First-principles data

## cobalt migration along a Σ5 [001](310) symmetric tilt grain boundary of bcc-Nb
DFT-PBEsol results
remark: the same calculation in r2SCAN missed its lab check; metastable, as the host can rebuild around the defect
Em of the Co interstitial/interstitialcy along [001]: 0.13 eV
Em of the Co interstitial/interstitialcy along [1-30]: 0.13 eV